First-principles data

crystal  system  theory  remark  result
clean Cu(111) surface versus an a-HfO2 surface with 6.7 OH groups per nm²  initial uptake of tetrakis(tert-butoxo)hafnium after the inhibitor bis(dimethylamino)dimethylsilane (100 Pa; a layer with a one-molecule gap in each cell wherever it stays), precursor at 10 Pa  transition-state theory on r2SCAN+rVV10 (no better than guessing on published processes)  this method missed its lab check on sticking probabilities; first steps on ideal surfaces, not a film's selectivity; one patch of a glass that a learned potential made; this approach missed its lab check on selectivity; uptake on HfO2 is rough  log10 of the uptake rate ratio of Cu(111) to HfO2 at 150 °C 0.0; log10 of the uptake rate ratio of Cu(111) to HfO2 at 250 °C 0.2
hydroxylated monoclinic ZrO2(-111), with 4.5 bridging OH per nm²  reaction Hacac → acac* + H* (by O-H scission; Hacac = acetylacetone (enol)), 1.33 nm² cell, gas at 10 Pa  transition-state theory on r2SCAN+rVV10  this method missed its lab check on sticking probabilities; a lower path may exist  log10(ν / s⁻¹) of the reaction out of the adsorbed state at 250 °C 12.8; log10 of the surface reaction rate constant relative to the adsorbed state, k in s⁻¹, T = 250 °C 12.1
trisilylamine adsorbed on bare α-Al2O3(0001)  coverage 0.73 per nm², reacted: split into Si3NH8 (on Al and O) and H (on Al), 1 Si-H bond opened  RPBE-D3//r2SCAN+rVV10  not checked against measurements; other products may be lower  energy change on reactive adsorption of the gas-phase molecule (negative if exothermic) -2.33 eV
a 2-atom Rh cluster on α-cristobalite SiO2(101) with 2.4 OSiMe3 and 2.4 OH per nm²  lowest form found, unreacted with the surface  r2SCAN+rVV10  this method missed its lab check; may include a change of the surface itself; an atom lies within the surface; rests on an intact structure that is metastable against reacting with the surface; the flat form isn't level  per-atom energy with the bulk metal as zero 3.59 eV; average energy per atom needed to remove all atoms of the cluster from the surface to vacuum as free atoms 2.20 eV